DFT results

Q: What does PET-OMAD-S (machine-learned potential) give for rhombohedral MgCd₄Se₅ (R3m) ((0001) in-plane biaxial strain of +2.4%) (remark: without LO-TO splitting)?
A: The ω_max(Γ) is 284 1/cm.

Q: What does r2SCAN+D3(BJ) give for Ti6Al3C2N (Cm)?
A: The V/N is 13.4 Å^3/atom.

Q: What does DFT-PBEsol give for orthorhombic Al₂ZrO₅ (Cmcm)?
A: The V/N is 11.1 Å^3/atom.

Task: estimate the HISS result for Au2MnGeS4 (I-4).
Answer: calculated energy band gap 1.81 eV